{"compound": "MgHf6In", "space_group": "P4/mmm", "method": "r2SCAN meta-GGA", "average atomic basin volume of magnesium from Bader analysis [Å^3]": 6.1, "average atomic basin volume of hafnium from Bader analysis [Å^3]": 23.3, "average atomic basin volume of indium from Bader analysis [Å^3]": 26.2}
{"compound": "K3In3RuO8", "space_group": "R-3m", "method": "r2SCAN meta-GGA", "average atomic basin volume of potassium from Bader analysis [Å^3]": 18.2, "average atomic basin volume of indium from Bader analysis [Å^3]": 12.4, "average atomic basin volume of ruthenium from Bader analysis [Å^3]": 11.4, "average atomic basin volume of oxygen from Bader analysis [Å^3]": 14.5}
{"compound": "monoclinic MnCuP₂Se₆", "space_group": "C2", "method": "r2SCAN+rVV10", "average atomic basin volume of copper from Bader analysis [Å^3]": 12.6, "average atomic basin volume of manganese from Bader analysis [Å^3]": 12.1, "average atomic basin volume of phosphorus from Bader analysis [Å^3]": 14.5, "average atomic basin volume of selenium from Bader analysis [Å^3]": 28.8}
{"compound": "tetragonal BaLiSF", "space_group": "P4/nmm", "method": "r2SCAN meta-GGA", "average atomic basin volume of lithium from Bader analysis [Å^3]": 3.5, "average atomic basin volume of barium from Bader analysis [Å^3]": 24.8, "average atomic basin volume of sulfur from Bader analysis [Å^3]": 36.6, "average atomic basin volume of fluorine from Bader analysis [Å^3]": 14.7}